Computed values

GGA-PBEsol gives hexagonal FeAl5 (space group P-62m) (spins alternating (10-11) planes) a net moment of 0.00 μB per atom. r²SCAN predicts that rhombohedral PbBi2S4 (space group R-3m) has a mean electron mass of 0.24 electron masses. HISS predicts that triclinic C34H44 (space group P-1) (at 1.5 GPa) has a computed smallest direct gap of 2.249 eV. HSE06+D3(BJ) predicts that triclinic C16H14IN3Se2 (space group P1) (remark: doubtful: it includes the strain energy of another functional's geometry) has an energy of formation of 0.06 eV per atom. HSE gives monoclinic HfPd2Se6 (space group C2/m) (-1% biaxial strain in the (010) plane) (remark: doubtful) a computed band gap of 0.22 eV. HSE gives tetragonal SrCu4Sn2 (space group I4/mcm) (+2.4% biaxial strain in the (001) plane, other dimensions held) a computed band gap of 0.00 eV. GGA-PBEsol predicts that willemite-II Si3N4 (space group I-43d) (+0.5% biaxial strain in the (001) plane) (remark: doubtful) has a mean electron mass of 0.59 electron masses. As measured, Si3N4 (amorphous) has an electron mass of 0.5 m_e (film, approximate value). r²SCAN predicts that tetragonal LaIrGa5 (space group P4/mmm) has a density of 8.286 g/cm³, a mean distance to the nearest neighbour of 2.722 Å, a lattice constant a of 4.407 Å, a lattice constant c of 7.013 Å and a mean distance from the Ir site to its 8 nearest neighbours of 2.570 Å. r²SCAN gives monoclinic SrGaTaO5 (space group C2/c) an energy of formation of -2.97 eV per atom. GGA-PBEsol predicts that LaYAl2O6 (space group Imm2) (at 9 GPa) (remark: doubtful) has a hole mass (harmonic mean over directions) of 1.018 m_e. GGA-PBEsol gives V3C (space group Pnma) (remark: without LO-TO splitting) a top optical phonon of 643 cm⁻¹. GGA-PBEsol predicts that tetragonal LiZrNiIn (space group P4_222) has a density of states within about 0.4 eV of the Fermi level of 0.662 states/eV per atom, a shear modulus (Hill average) of 40.05 GPa, a Young's modulus (Hill average) of 104.8 GPa, a highest zone-centre vibration of the computed cell of 414.3 cm⁻¹, an energy relative to the F-43m order of 243.4 meV/atom and a Poisson's ratio (Hill average) of 0.309. LAK gives hexagonal Ti3Ru2In3 (space group P-62m) (remark: doubtful: it includes the strain energy of another functional's geometry) an energy of formation of -0.36 eV per atom. GGA-PBEsol gives Sc3GaAl2N6 (space group Cm) (+1.6% uniaxial strain along [001], other dimensions held) a mean electron mass of 0.74 electron masses. HSE gives Sc4H11F (space group Cm) a computed band gap of 0.00 eV. HSE predicts that hexagonal Ba3RhC3N3 (space group P6_3/m) (-1.6% uniaxial strain along [11-20]) has a computed band gap of 1.02 eV. PET-OMAD-S (machine-learned potential) predicts that rhombohedral In2Ga2PSb3 (space group R3m) has an energy of formation of -0.08 eV per atom. PET-OMat-S (machine-learned potential) gives Cu2CdGeS3Se (space group Cm) a volume of 21.1 Å³ per atom. GW (G₀W₀@HSE06) gives tetragonal Ba2AgLiTe2F2 (space group P-4m2) (+2.25% shear strain between [001] and [100]) a computed band gap of 3.51 eV. GGA-PBEsol gives Hf5WZn2 (space group I4/mmm) (remark: doubtful: it relaxed to a cell whose proportions differ from the given one's by over 8%) a volume of 18.5 Å³ per atom. GGA-PBEsol gives L12 Fe3Pt (+4.5% uniaxial strain along [110], other dimensions held) (remark: doubtful: the cells may differ in a second way, such as a distortion that only some of them made, so their differences needn't come from the stated change) a density of states within about 0.2 eV of the Fermi level of 1.052 states/eV per atom. GGA-PBEsol gives tetragonal Nb3VRh4 (space group I4/mmm) an energy of formation of -0.40 eV per atom. HSE06+D3(BJ) gives W2NbS4Te2 (space group P3m1) (remark: doubtful: it includes the strain energy of another functional's geometry) an energy of formation of -0.71 eV per atom. HSE gives monoclinic YScTl2Se4 (space group P2/m) a volume of 27.7 Å³ per atom. QSGW predicts that rhombohedral COS (carbonyl sulfide) (space group R3m) (at 1 GPa) has a computed smallest direct gap of 9.319 eV. r²SCAN gives In2Ga2AsSb3 (space group R-3m) a volume of 24.6 Å³ per atom. HSE gives tetragonal Au3GaTe4 (space group I-42m) a volume of 29.9 Å³ per atom. rSCAN gives cubic perovskite strontium ferrate(IV) (space group Pm-3m) (+2% biaxial strain in the (001) plane) a density of states within about 0.2 eV of the Fermi level of 0.154 states/eV per atom, a spin polarisation near the Fermi level of 29.27 % and a largest spin moment on one atom of 3.402 μB. In the lab, unstrained SrFeO3 (perovskite, Pm-3m) shows an ordered moment of 2.7 μB (for Fe, 77 K, helical spin structure). HSE predicts that monoclinic BaHfAsPO8 (space group Cm) (+2.4% biaxial strain in the (100) plane, other dimensions held) (remark: doubtful) has a hole mass (harmonic mean over directions) of 3.767 m_e. SevenNet-0 (machine-learned potential) predicts that Sn3AsO4F3 (space group R3) has a shear modulus (Hill average) of 9.78 GPa, a Young's modulus (Hill average) of 21.79 GPa, a Poisson's ratio (Hill average) of 0.114, a longitudinal speed of sound in a polycrystal of 2.312 km/s, a transverse speed of sound in a polycrystal of 1.526 km/s and an elastic Debye temperature of 183.7 K. HSE predicts that trigonal Pb3SrTa2O9 (space group P-3m1) (on the lattice of Ba3SrTa2O9) has a mean distance to the nearest neighbour of 2.115 Å and a mean distance from the Pb site to its first shell of neighbours of 2.862 Å. MACE-MPA-0 (machine-learned potential) predicts that hexagonal Nb2Sn (space group P6_3/mmc) has a volume of 18.9 Å³ per atom.